Co2Si in Pnma, Fe substituting for Si, 1 in 8; HISS; DOS within ~0.4 eV of E$_F$: 0.168 states/eV per atom; spin polarization around the Fermi energy: 17.89 %; net spin magnetic moment per cell: 25.1 μB; highest spin moment of any atom: 3.320 μB
Ag$_3$F$_8$ in P2$_1$/c; LDA; DOS within ~0.4 eV of E$_F$: 0.369 states/eV per atom
Zr$_3$Co$_2$Zn in P4/mmm, neutral zinc vacancy (VZn), 24-atom supercell; HSE (remark: doubtful: the cells may be in different spin or electronic states, so their differences needn't come from the stated change); DOS within ~0.4 eV of E$_F$: 0.519 states/eV per atom; net spin magnetic moment per cell: 7.414 μB
Au4Cu5 in I4/mmm, Pt substituting for Cu (next to 6 Au and 6 Cu), 1 in 15; WC; DOS within ~0.4 eV of E$_F$: 0.280 states/eV per atom
Ni$_5$Cu$_2$Ga in I4/mmm; N12; DOS within ~0.4 eV of E$_F$: 1.014 states/eV per atom; spin polarization around the Fermi energy: -16.94 %; highest spin moment of any atom: 0.232 μB
Ca$_2$ZnNAs in P4/mmm; GGA-PBEsol; DOS within ~0.4 eV of E$_F$: 0.106 states/eV per atom
Si$_4$C in C2/m, neutral silicon vacancy (VSi) (site 2 of 4), 30-atom supercell; WC; DOS within ~0.4 eV of E$_F$: 0.261 states/eV per atom
ordered Sr$_{0.5}$Ca$_{0.5}$PtAl$_3$ in Amm2; BLYP; DOS within ~0.4 eV of E$_F$: 0.468 states/eV per atom; E$_{mix}$ (ref. SrPtAl$_3$ and CaPtAl$_3$, both I4mm): 2.854 meV/atom
W2RhAl5 in P4/mmm, neutral Al vacancy (next to 6 Al, 2 Rh and 4 W), 32-atom cell; MS-PBEl; DOS within ~0.4 eV of E$_F$: 0.621 states/eV per atom
Ca$_6$Ag$_{16}$N in Im$\bar{3}$m, substitutional zirconium on the calcium site (ZrCa), on 1 of 12 sublattice sites; HSE; DOS within ~0.4 eV of E$_F$: 0.343 states/eV per atom
L10 PdHg; r²SCAN; DOS within ~0.4 eV of E$_F$: 0.284 states/eV per atom
Ca$_2$Zn$_3$InGa$_4$ in P$\bar{4}$m2, neutral gallium on the zinc site (GaZn) (8-fold site), 30-atom supercell; r²SCAN; DOS within ~0.4 eV of E$_F$: 0.270 states/eV per atom
ordered Ba$_{0.5}$Sr$_{0.5}$Al$_2$ in F$\bar{4}$3m, substitutional potassium on the strontium site (KSr), on 1 of 4 sublattice sites; r²SCAN; DOS within ~0.4 eV of E$_F$: 0.486 states/eV per atom
L12 AuCu3 in Pm-3m; WC; DOS within ~0.4 eV of E$_F$: 0.283 states/eV per atom
Y$_5$S$_6$ in C2/m, neutral hydrogen at an interstitial site (H$_\text{i}$), 33-atom supercell; SOGGA; DOS within ~0.4 eV of E$_F$: 0.322 states/eV per atom
LaGa$_2$Si$_2$ in P$\bar{3}$m1; vdW-DF-C09; DOS within ~0.4 eV of E$_F$: 0.368 states/eV per atom
NbMo$_3$S$_4$Se$_4$ in P$\bar{6}$m2, neutral sulfur on the selenium site (SSe) (next to 3 Mo), 36-atom supercell; HISS; DOS within ~0.4 eV of E$_F$: 0.167 states/eV per atom
Ca$_2$Ir$_3$RhP$_4$ in C222, substitutional tellurium on the phosphorus site (TeP) (site 1 of 3), on 1 of 12 sublattice sites; v2-sregTM; DOS within ~0.4 eV of E$_F$: 0.475 states/eV per atom
Fe$_2$Ir$_9$Ni in P4/mmm, neutral nickel vacancy (VNi), 48-atom supercell; GGA-PBEsol (remark: doubtful); DOS within ~0.4 eV of E$_F$: 1.185 states/eV per atom; spin polarization around the Fermi energy: 8.22 %; net spin magnetic moment per cell: 6.135 μB; highest spin moment of any atom: 1.969 μB
Ti2TaCu6 in P6/mmm, Li substituting for Cu, 8.33% Li; r2SCAN+SOC; DOS within ~0.4 eV of E$_F$: 0.533 states/eV per atom
CaNi$_4$Sn$_2$ in I4/mcm; r²SCAN; DOS within ~0.4 eV of E$_F$: 0.650 states/eV per atom
Pt$_2$Ag$_3$ in P2/m, neutral carbon at an interstitial site (C$_\text{i}$), 40-atom supercell; r²SCAN; DOS within ~0.4 eV of E$_F$: 0.387 states/eV per atom
ordered CaRh$_2$In$_{0.5}$Ga$_{1.5}$ in C222, substitutional lanthanum on the calcium site (LaCa), on 1 of 6 sublattice sites; r²SCAN; DOS within ~0.4 eV of E$_F$: 0.404 states/eV per atom
Si7C3 in Cm; LDA; DOS within ~0.4 eV of E$_F$: 0.136 states/eV per atom
ScIrAu$_2$ in P4/mmm, substitutional hafnium on the scandium site (HfSc), on 1 of 8 sublattice sites; HSE; DOS within ~0.4 eV of E$_F$: 0.148 states/eV per atom
fluorite-type CoSi$_2$; r2SCAN+rVV10; DOS within ~0.4 eV of E$_F$: 0.337 states/eV per atom
ZrPtGa in P6$_3$/mmc, neutral zirconium on the platinum site (ZrPt), 36-atom supercell; HSE; DOS within ~0.4 eV of E$_F$: 0.473 states/eV per atom
TaPt$_2$S$_2$Se$_4$ in Cm; rVV10; DOS within ~0.4 eV of E$_F$: 0.390 states/eV per atom
Ti5Al2C3 in R-3m; GGA-PBEsol; DOS within ~0.4 eV of E$_F$: 0.351 states/eV per atom
CoPtAl$_2$ in P4/mmm; GGA-PBEsol; DOS within ~0.4 eV of E$_F$: 0.405 states/eV per atom; G$_{Hill}$: 100.6 GPa; isotropic Young's modulus in the Voigt–Reuss–Hill (VRH) scheme: 258.2 GPa; ν$_H$: 0.283; isotropic aggregate V$_P$: 5.785 km/s; polycrystalline shear wave velocity: 3.182 km/s
V$_4$SiSe$_8$ in F$\bar{4}$3m; r²SCAN; DOS within ~0.4 eV of E$_F$: 0.365 states/eV per atom; spin polarization around the Fermi energy: -41.33 %; highest spin moment of any atom: 1.063 μB
KSrNb$_2$O$_6$ in Cmmm, substitutional selenium on the oxygen site (SeO) (site 2 of 2), on 1 of 18 sublattice sites; HSE; DOS within ~0.4 eV of E$_F$: 0.168 states/eV per atom